Simulation summary

According to r2SCAN+rVV10, a 6-atom Ti cluster on bare TiN(111), ending in Ti (unreacted with the surface) (remark: this method missed its lab check; a larger cell may hold a lower, longer shape; the slab's magnetism may be an artefact) has an energy of the heaped or upright form less the flat-lying form of 1.11 eV.
At the PBEsol level, a 3-atom Bi cluster on bare AlN(10-10) (unreacted with the surface) (remark: the same calculation in r2SCAN+rVV10 missed its lab check) shows an energy of the heaped or upright form less the flat-lying form of 1.42 eV.
According to r2SCAN+rVV10, an adsorbed gold cluster of 6 atoms on single-layer MoS<sub>2</sub> (before reaction with the surface) (remark: this method missed its lab check; the flat form isn't level) has an energy of the heaped or upright form less the flat-lying form of -0.11 eV.
According to r2SCAN+rVV10, Au 3-mer on Si(111) with a complete CH<sub>3</sub> termination of one CH<sub>3</sub> on every top Si atom (before reaction with the surface) (remark: this method missed its lab check; may include a change of the surface itself) has an energy of the heaped or upright form less the flat-lying form of -0.03 eV.
According to r2SCAN+rVV10, the α-Al<sub>2</sub>O<sub>3</sub>(0001)-supported Ir_5 cluster (bare support) (before reaction with the surface) (remark: this method missed its lab check; the program warned about an electronic state; the flat form isn't level) has an energy of the heaped or upright form less the flat-lying form of -0.21 eV.
According to RPBE, Pd_6 on clean β-Mo<sub>2</sub>N(001) (before reaction with the surface) (remark: the same calculation in r2SCAN+rVV10 missed its lab check) has an energy of the heaped or upright form less the flat-lying form of 0.92 eV.
According to r2SCAN+rVV10, In_5 on the α-cristobalite SiO<sub>2</sub>(101) surface, surface F concentration 4.9 nm⁻² (before reaction with the surface) (remark: this method missed its lab check) has an energy of the heaped or upright form less the flat-lying form of -0.02 eV.
At the r2SCAN+rVV10 level, a 3-atom Cu cluster on bare cubic TaN(100), distorted (unreacted with the surface) (remark: this method missed its lab check; the slab's magnetism may be an artefact; a soft, vacancy-free slab, unlike the real crystal) shows an energy of the heaped or upright form less the flat-lying form of 0.52 eV.
At the PBEsol level, Bi6/Ru(0001) (before reaction with the surface) (remark: the same calculation in r2SCAN+rVV10 missed its lab check; a larger cell may hold a lower, longer shape) shows an energy of the heaped or upright form less the flat-lying form of 5.11 eV.
At the PBEsol level, a cluster of 4 In atoms on graphene (before reaction with the surface) (remark: the same calculation in r2SCAN+rVV10 missed its lab check) shows an energy of the heaped or upright form less the flat-lying form of 0.40 eV.
At the RPBE level, Ag_3 cluster on the bare WC(0001) surface with W as the outermost layer (before reaction with the surface) (remark: the same calculation in r2SCAN+rVV10 missed its lab check) shows an energy of the heaped or upright form less the flat-lying form of 0.58 eV.
According to PBEsol, a 4-atom Al cluster on monolayer WSe2 (unreacted with the surface) (remark: the same calculation in r2SCAN+rVV10 missed its lab check) has an energy of the heaped or upright form less the flat-lying form of 0.64 eV.
According to r2SCAN+rVV10, Fe6/W(110) (before reaction with the surface) (remark: this method missed its lab check) has an energy of the heaped or upright form less the flat-lying form of 1.24 eV.
According to r2SCAN+rVV10, a 5-atom Cu cluster on a single sheet of h-BN (before reaction with the surface) (remark: this method missed its lab check; the flat form may be barely stable, or a saddle; the flat form isn't level) has an energy of the heaped or upright form less the flat-lying form of -0.23 eV.
At the PBEsol level, a 3-atom Cu cluster on hydroxylated monoclinic HfO2(-111), with 2.3 terminal OH and 2.3 bridging OH per nm² (before reaction with the surface) (remark: the same calculation in r2SCAN+rVV10 missed its lab check) shows an energy of the heaped or upright form less the flat-lying form of 0.35 eV.
At the r2SCAN+rVV10 level, the Ru_n cluster (n = 4) adsorbed on a 1T-phase HfS<sub>2</sub> monolayer (before reaction with the surface) (remark: this method missed its lab check; rests on an intact structure that is metastable against reacting with the surface; the flat form isn't level) shows an energy of the heaped or upright form less the flat-lying form of 2.27 eV.